{"compound": "Cu2ScInS3Te", "space_group": "#1", "method": "vdW-DF3-opt2", "remark": "doubtful: the cell and its end members may not have kept one structure", "energy of mixing ΔE_mix (reference states: Cu2In2S3Te and Cu2Sc2S3Te, both in space group C2) [meV per atom]": 41.57}